DFT results

PBEsol ΔSCF on r²SCAN+rVV10 geometries run on bare MgO(100), O atom (bonded to H and C) of intact adsorbed acetic acid, coverage 0.71 per nm² (remark: not checked against measurements; at best metastable, as a reacted form is lower; less sure, as electrons probably drifted into a level that the hole pulls down) finished: core-level O 1s binding-energy shift (relative to O bonded to H and C in gaseous AcOH) = -0.23 eV
HSE06 ΔSCF on r²SCAN geometries run on amorphous In-Ga-Zn oxide (In:Ga:Zn = 2:1:3), O atom (of a hydroxyl; neighbours In at 2.12 Å (which has 5 O), Zn at 2.24 Å (5 O), In at 2.28 Å (6 O); H at 1.009 Å; 1.01 Å from the defect) at interstitial H (charge +1; as a hydroxyl; nearest metals Zn at 2.5 Å, In at 2.7 Å, In at 2.7 Å, In at 2.7 Å and Zn at 2.9 Å) (remark: a learned potential made the glass; includes a lasting rearrangement of the glass; without the cell's charged background, about 0.2 eV higher per unit of positive charge) finished: core-level O 1s binding-energy shift (relative to its element's mean in the defect-free film) = 1.19 eV
r²SCAN ΔSCF run on rhombohedral AlLaO3 [R-3c], vacancy on the O sublattice (VO), charge 0, atom: O with 2 Al at 1.90 to 1.92 Å and 4 La at 2.55 to 2.80 Å, 2.7 Å from the defect (remark: such values missed their lab check) finished: core-level O 1s binding-energy shift (relative to the perfect crystal) = 0.02 eV, initial-state part of the O 1s shift (relative to the perfect crystal) = 0.17 eV, final-state (screening) part of the O 1s shift (relative to the perfect crystal) = -0.15 eV
LAK ΔSCF on r²SCAN geometries run on InGaZnO4 in a low-density amorphous state at 5.24 g/cm³, O atom (neighbours Ga at 1.84 Å (which has 4 O), Ga at 1.88 Å (4 O), In at 2.24 Å (6 O); 3.07 Å from the defect) at an O vacancy holding one H (charge -1; as H on metal; the missing O was bonded to 1 In and 2 Zn; nearest metals Zn at 1.9 Å, In at 2.4 Å, Zn at 2.8 Å, Ga at 3.2 Å and Ga at 3.4 Å) (remark: not checked against measurements; a learned potential made the glass; metals trap two of the electrons, and in HSE06 such forms are almost never as stable as charge +1; without the cell's charged background, about 0.2 eV higher per unit of positive charge) finished: core-level O 1s binding-energy shift (relative to its element's mean in the defect-free film) = 0.37 eV
PBEsol ΔSCF on r²SCAN geometries run on Si2N2O [Cmc21], vacancy of Si next to interstitial H, charge -3, atom: O with 1 H at 1.00 Å and 1 Si at 1.59 Å, 1.0 Å from the defect (remark: such values missed their lab check) finished: core-level O 1s binding-energy shift (relative to the perfect crystal) = -2.51 eV
PBEsol ΔSCF on r²SCAN+rVV10 geometries run on pristine rhodium (111) substrate, O atom (bonded to C and Al, and to Rh of the surface) of intact adsorbed AlMe2(OiPr), adsorbed at a surface density of 1.01 × 10¹⁴ per cm² (remark: not checked against measurements; partly dissociated, with a bond stretched by over 18%; at best metastable, as a reacted form is lower) finished: core-level O 1s binding-energy shift (relative to O bonded to C and Al in gaseous AlMe2(OiPr), after adding the adsorbate-free surface's work function) = -0.51 eV
r²SCAN ΔSCF run on α-quartz SiO2 [P3221], As on Si's site next to F on O's site, charge 0, atom: O with 1 Si at 1.63 Å and 1 As at 1.79 Å, 1.7 Å from the defect (remark: such values missed their lab check) finished: core-level O 1s binding-energy shift (relative to the perfect crystal) = -0.77 eV, initial-state part of the O 1s shift (relative to the perfect crystal) = -0.07 eV, final-state (screening) part of the O 1s shift (relative to the perfect crystal) = -0.70 eV
PBEsol ΔSCF on r²SCAN+rVV10 geometries run on bare W(110), O atom (in CH3O2S; bonded to S, and to W of the surface; one of 2 alike) of reacted MeSO3H (split into CH3O2S (on W) and OH (on W)), coverage 0.88 per nm² (remark: not checked against measurements; other products may be lower) finished: core-level O 1s binding-energy shift (relative to O bonded to S in gaseous MeSO3H, after adding the adsorbate-free surface's work function) = -2.14 eV
HSE06 ΔSCF on r²SCAN geometries run on monoclinic HfO2, F-F pair (F_i–F_i), charge -2, atom: O with 3 Hf at 2.06 to 2.12 Å, 1 F at 2.25 Å and 2 O at 2.46 to 2.67 Å, 2.3 Å from the defect (remark: such values missed their lab check) finished: core-level O 1s binding-energy shift (relative to the same site in the perfect crystal) = -0.71 eV, core-level O 1s binding-energy shift (relative to the mean over O's sites in the perfect crystal) = -0.97 eV
r²SCAN ΔSCF on HSE06 geometries run on amorphous HfO2 on amorphous InGa3Zn2O8, O atom (bonded to 1 Ga at 1.84 Å, 2 Zn at 2.00 to 2.05 Å and 1 In at 2.16 Å; 3.6 Å into the amorphous InGa3Zn2O8 from the interface) in a stack (remark: atoms' shifts narrowly missed their lab check; one small model of the interface) finished: core-level O 1s binding-energy shift (relative to the mean line inside the amorphous InGa3Zn2O8) = -0.36 eV
r²SCAN ΔSCF run on alpha-Al2O3 [R-3c], La on Al's site, charge 0, atom: O with 4 Al at 1.88 to 2.09 Å and 1 La at 2.85 Å, 2.9 Å from the defect (remark: such values missed their lab check) finished: core-level O 1s binding-energy shift (relative to the perfect crystal) = 0.10 eV, initial-state part of the O 1s shift (relative to the perfect crystal) = 0.33 eV, final-state (screening) part of the O 1s shift (relative to the perfect crystal) = -0.23 eV
r²SCAN ΔSCF run on amorphous indium gallium zinc oxide with an atomic ratio of In:Ga:Zn = 2:1:1, O atom (neighbours In at 2.05 Å (which has 5 O), In at 2.12 Å (5 O), In at 2.13 Å (6 O)), quenched, defect-free, sample ID 6 (remark: not checked against measurements; a learned potential made the glass) finished: core-level O 1s binding-energy shift (relative to its element's mean in the defect-free film) = -0.28 eV
LAK ΔSCF on r²SCAN geometries run on Ti3AlC(001)/a-HfO2/Ti3AlC(001) stack, O atom (bonded to 3 Hf at 2.04 to 2.19 Å and 1 Ti at 2.08 Å; 2.1 Å into the amorphous HfO2 from the electrode's outer plane) in a stack (remark: atoms' shifts narrowly missed their lab check; one small model of the interface; the stack's own moments are left out; the shift's zero is unsure by a few tenths of an eV) finished: core-level O 1s binding-energy shift (relative to the mean line 3 to 5.5 Å from the metal in the amorphous HfO2) = 0.04 eV
HSE06 ΔSCF run on HfO2 on Si(001), O atom (bonded to 2 Si at 1.64 Å with an angle of 157°; 1.6 Å from the defect's centre; 0.2 Å into the Si from the interface) at a Si dangling bond (backed by two Si and one O) (charge 0; spin moment 1 μB; 0.6 Å into the Si from the interface) in a stack (remark: atoms' shifts narrowly missed their lab check; one small model of the interface; the mean of any spin-split line) finished: core-level O 1s binding-energy shift (relative to the same atom without the defect) = -0.10 eV
HSE06 ΔSCF run on HfO2/SiO2 on Si(001) (model 2), O atom (bonded to 3 Hf at 2.00 to 2.13 Å; 4.0 Å into the amorphous HfO2 from the SiO2/HfO2 interface nearest the channel's upper face) in a stack (remark: atoms' shifts narrowly missed their lab check; one small model of the interface; includes this model's interface dipole) finished: core-level O 1s binding-energy shift (relative to the mean line inside the amorphous SiO2 on the channel's upper face) = -1.42 eV
HSE06 ΔSCF on r²SCAN geometries run on amorphous oxide of In and Zn in the atomic ratio 1:2, O atom (neighbours Zn at 2.00 Å (which has 4 O), In at 2.08 Å (5 O), In at 2.10 Å (6 O), Zn at 2.39 Å (5 O); 2.55 Å from the defect) at an O vacancy holding two H (charge 0; as two H on metals; the missing O was bonded to 2 In and 2 Zn; nearest metals Zn at 1.9 Å, In at 2.1 Å, In at 2.2 Å, Zn at 3.0 Å and Zn at 3.3 Å) (remark: not checked against measurements; a learned potential made the glass) finished: core-level O 1s binding-energy shift (relative to its element's mean in the defect-free film) = -0.41 eV
PBEsol ΔSCF on HSE06+D3(BJ) geometries run on a-HfO2 on monolayer WSe2, O atom (bonded to 1 H at 0.96 Å and 2 Hf at 2.15 to 2.18 Å; 1.5 Å into the amorphous HfO2 from the interface) in a stack (remark: atoms' shifts narrowly missed their lab check; one small model of the interface) finished: core-level O 1s binding-energy shift (relative to the mean line inside the amorphous HfO2) = 1.36 eV, initial-state part of the O 1s shift (relative to the mean line inside the amorphous HfO2) = 0.69 eV, final-state (screening) part of the O 1s shift (relative to the mean line inside the amorphous HfO2) = 0.67 eV
HSE06 ΔSCF on r²SCAN geometries run on amorphous In-Ga oxide (In:Ga = 1:2), hydroxyl's O at interstitial H (charge -1; with two electrons trapped on metals) (remark: a learned potential made the glass; without the cell's charged background, about 0.2 eV higher per unit of positive charge; some sites may ionize in a larger cell; most sites include a lasting rearrangement of the glass; most sites are probably less stable than at charge +1) finished: core-level O 1s binding-energy shift (relative to its element's mean in the defect-free film, mean over 8 sites) = 0.75 eV, core-level O 1s binding-energy shift (relative to its element's mean in the defect-free film, lowest of 8 sites) = 0.19 eV, core-level O 1s binding-energy shift (relative to its element's mean in the defect-free film, highest of 8 sites) = 1.66 eV
PBEsol ΔSCF on r²SCAN+rVV10 geometries run on pristine aluminum (111) substrate, O atom (bonded to H and C, and to Al of the surface) of intact adsorbed acetic acid, adsorbed at a surface density of 0.91 × 10¹⁴ per cm² (remark: not checked against measurements) finished: core-level O 1s binding-energy shift (relative to O bonded to H and C in gaseous AcOH, after adding the adsorbate-free surface's work function) = -2.87 eV
r²SCAN ΔSCF run on Si-I, Se-O pair (Se_Si–O_i), charge 0, atom: O with 2 Si at 1.61 to 1.63 Å, part of the defect (remark: such values missed their lab check; one k-point can split like atoms by about 0.3 eV) finished: core-level O 1s binding-energy shift (relative to interstitial O at charge 0) = 0.35 eV, initial-state part of the O 1s shift (relative to interstitial O at charge 0) = 0.38 eV, final-state (screening) part of the O 1s shift (relative to interstitial O at charge 0) = -0.03 eV
PBEsol ΔSCF on HSE06 geometries run on Al2O3 film on the As-terminated In0.5Ga0.5As(001) substrate, O atom (bonded to 4 Al at 1.85 to 1.93 Å; 5.6 Å into the amorphous Al2O3 from the interface) in a stack (remark: atoms' shifts narrowly missed their lab check; one small model of the interface; the alloy is an ordered stand-in) finished: core-level O 1s binding-energy shift (relative to the mean line inside the amorphous Al2O3) = -0.33 eV, initial-state part of the O 1s shift (relative to the mean line inside the amorphous Al2O3) = -0.50 eV, final-state (screening) part of the O 1s shift (relative to the mean line inside the amorphous Al2O3) = 0.17 eV
r²SCAN ΔSCF on r²SCAN+rVV10 geometries run on clean GaAs(110), O atom (bonded to Mo, and to Ga of the surface; one of 2 alike) of intact adsorbed MoO2Cl2, adsorbed at a surface density of 0.74 × 10¹⁴ per cm² (remark: not checked against measurements; less sure, as electrons probably drifted into a level that the hole pulls down) finished: core-level O 1s binding-energy shift (relative to O bonded to Mo in gaseous MoO2Cl2) = -2.36 eV, final-state (screening) part of the O 1s shift (relative to O bonded to Mo in gaseous MoO2Cl2) = -2.61 eV
PBEsol ΔSCF on r²SCAN geometries run on w-AlN, O-vacancy pair (ON–VN), charge -2, atom: O with 3 Al at 1.80 to 1.90 Å, part of the defect (remark: such values missed their lab check) finished: core-level O 1s binding-energy shift (relative to O on N's site at charge +1) = -2.70 eV
LAK ΔSCF on r²SCAN geometries run on amorphous indium gallium zinc oxide with an atomic ratio of In:Ga:Zn = 1:1:4, O atom (neighbours Ga at 1.85 Å (which has 3 O), Ga at 1.90 Å (4 O), In at 2.14 Å (5 O); 2.93 Å from the defect) at an O vacancy holding one H (charge -1; as H on metal; the missing O was bonded to 1 Ga and 3 Zn; nearest metals Ga at 1.7 Å, Zn at 2.0 Å, Zn at 2.5 Å, Zn at 2.6 Å and Zn at 3.3 Å) (remark: not checked against measurements; a learned potential made the glass; it may ionize in a larger cell; metals trap two of the electrons, and in HSE06 such forms are almost never as stable as charge +1; includes a lasting rearrangement of the glass; without the cell's charged background, about 0.2 eV higher per unit of positive charge) finished: core-level O 1s binding-energy shift (relative to its element's mean in the defect-free film) = -0.21 eV